DFT results

In the lab, BaAl2O4 (P63) shows a density of 3.99 g/cm³. r2SCAN meta-GGA predicts that orthorhombic BaAl₂O₄ (barium monoaluminate) (No. 59) has a ρ of 4.86 g/cm^3 and a cohesive energy of 6.13 eV per atom.
r2SCAN meta-GGA predicts that cubic perovskite caesium magnesium fluoride has a ρ of 4.82 g/cm^3, an E_hull (compound itself excluded from the hull) of 48 meV/atom and a cohesive energy of 4.46 eV per atom.
r2SCAN meta-GGA predicts that hexagonal MnRhGe (No. 194) has a ρ of 8.86 g/cm^3, an E_hull (compound itself excluded from the hull) of 69 meV/atom, a cohesive energy of 4.65 eV per atom and a density of states at the Fermi energy of 0.42 per eV per atom.
r2SCAN meta-GGA predicts that orthorhombic NaMnFeO₅ (No. 36) has a ρ of 4.23 g/cm^3, an E_hull (compound itself excluded from the hull) of 58 meV/atom and a cohesive energy of 4.54 eV per atom.
In experiments on MoO2 (rutile-type), the density is 6.47 g/cm³. r²SCAN+U gives rutile molybdenum(IV) oxide a ρ of 6.13 g/cm^3, an E_hull (compound itself excluded from the hull) of -93 meV/atom and a density of states at the Fermi energy of 0.10 per eV per atom.
r²SCAN+rVV10 gives monoclinic CuPdTe₃ (No. 11) a ρ of 7.48 g/cm^3, an E_hull (compound itself excluded from the hull) of 29 meV/atom, a cohesive energy of 3.43 eV per atom and a density of states at the Fermi energy of 0.41 per eV per atom.
r2SCAN meta-GGA gives tetragonal MnPtAl₂ (No. 123) a ρ of 9.03 g/cm^3, an E_hull (compound itself excluded from the hull) of 123 meV/atom, a cohesive energy of 4.68 eV per atom and a density of states at the Fermi energy of 0.40 per eV per atom.
r²SCAN+rVV10 predicts that tetragonal Ge₃As₂Se₃ (No. 123) has a ρ of 6.03 g/cm^3, an E_hull (compound itself excluded from the hull) of 246 meV/atom, a cohesive energy of 3.27 eV per atom and a density of states at the Fermi energy of 0.38 per eV per atom.
r2SCAN meta-GGA gives monoclinic CdZnGeO₃ (No. 14) a ρ of 5.59 g/cm^3 and a cohesive energy of 3.84 eV per atom.
r²SCAN+rVV10 gives tetragonal VTeF (No. 131) a ρ of 5.53 g/cm^3, an E_hull (compound itself excluded from the hull) of 106 meV/atom, a cohesive energy of 4.47 eV per atom and a density of states at the Fermi energy of 0.64 per eV per atom.
r²SCAN+rVV10 predicts that tetragonal ordered ZnTe₀.₅S₀.₅ (No. 92) has a ρ of 4.92 g/cm^3, an E_hull (compound itself excluded from the hull) of 95 meV/atom and a cohesive energy of 2.90 eV per atom.
r2SCAN meta-GGA predicts that tetragonal MgInN (No. 119) has a ρ of 4.93 g/cm^3, an E_hull (compound itself excluded from the hull) of 178 meV/atom, a cohesive energy of 3.32 eV per atom and a density of states at the Fermi energy of 0.18 per eV per atom.
r2SCAN meta-GGA predicts that triclinic Mo₉Ge (No. 2) has a ρ of 10.00 g/cm^3, an E_hull (compound itself excluded from the hull) of 110 meV/atom, a cohesive energy of 5.41 eV per atom and a density of states at the Fermi energy of 0.60 per eV per atom.
r2SCAN meta-GGA gives orthorhombic Nb₂Si (No. 62) a ρ of 7.18 g/cm^3, a cohesive energy of 6.49 eV per atom and a density of states at the Fermi energy of 0.349 per eV per atom.
r2SCAN meta-GGA predicts that triclinic Ga₂TaO₅ (No. 1) has a ρ of 7.08 g/cm^3 and an E_hull (compound itself excluded from the hull) of 26 meV/atom.
r2SCAN meta-GGA predicts that ScZn2Ge3 (R-3m) has a ρ of 5.61 g/cm^3, an E_hull (compound itself excluded from the hull) of 16 meV/atom, a cohesive energy of 3.40 eV per atom and a density of states at the Fermi energy of 0.10 per eV per atom.